Simulation summary

When ZrTa2C3 (P-3m1) is calculated with PBEsol, the density of states within about 0.2 eV of the Fermi energy is 0.286 states/eV per atom.
When a 2D slab of ordered HfSSe0.5Te0.5 (Pm) (layer number N = 1) is calculated with rev-vdW-DF2, the density of states within about 0.2 eV of the Fermi energy is 0.151 states/eV per atom.
We ran PBEsol on the (100) surface of Ag2CuSn (Pmn21) (6.9 Å film) (remark: doubtful) and found that its density of states within about 0.2 eV of the Fermi energy is 0.322 states/eV per atom.
We ran PBEsol on a (110)-oriented surface of CoFe (Cmme) (9.1 Å slab) and found that its density of states within about 0.2 eV of the Fermi energy is 1.030 states/eV per atom, its spin polarization near the Fermi level is -44.92 % and its maximum local spin moment is 2.714 μB.
We ran optB88-vdW on ordered W0.5Mo0.5Si2 (Cmmm) (remark: doubtful) and found that its density of states within about 0.2 eV of the Fermi energy is 0.085 states/eV per atom.
We ran PBE on a (111)-oriented surface of fluorite-type PtSn2 (Fm-3m) (3.8 Å slab) and found that its density of states within about 0.2 eV of the Fermi energy is 0.778 states/eV per atom.
We ran PBE on a (100)-oriented surface of ordered Hf0.5Ti0.5GeSi (C2) (6.5 Å slab) and found that its density of states within about 0.2 eV of the Fermi energy is 0.585 states/eV per atom.
When HfCoNiSi2 (C2/m) is calculated with r2SCAN+rVV10, the density of states within about 0.2 eV of the Fermi energy is 0.619 states/eV per atom.
We ran PBEsol on the (101) surface of Na2Au (I4/mcm) (4.3 Å film) and found that its density of states within about 0.2 eV of the Fermi energy is 0.346 states/eV per atom.
We ran PBE on a (110)-oriented surface of rock-salt zirconium nitride (Fm-3m) (4.8 Å slab) and found that its density of states within about 0.2 eV of the Fermi energy is 0.593 states/eV per atom.
We ran LDA on the (100) surface of AgAl4 (C2/m) (4.1 Å film) and found that its density of states within about 0.2 eV of the Fermi energy is 0.388 states/eV per atom.
When the (100) surface of TaNbN (P4/nmm) (6.2 Å film) is calculated with PBE, the density of states within about 0.2 eV of the Fermi energy is 0.792 states/eV per atom.
We ran r2SCAN on a (11-20)-oriented surface of ordered Hf0.5Zr0.5N (P-6m2) (6.3 Å slab) and found that its density of states within about 0.2 eV of the Fermi energy is 0.461 states/eV per atom.
We ran LDA on SrRu2As2 (I4/mmm) and found that its density of states within about 0.2 eV of the Fermi energy is 0.345 states/eV per atom.
When a (100)-oriented surface of TiIrO4 (Cmmm) (12.8 Å slab) is calculated with PBE, the density of states within about 0.2 eV of the Fermi energy is 0.471 states/eV per atom.
When a (110)-oriented surface of L10 NiPt (5.7 Å slab) is calculated with PBEsol, the density of states within about 0.2 eV of the Fermi energy is 1.659 states/eV per atom, the spin polarization near the Fermi level is -45.48 % and the maximum local spin moment is 0.873 μB.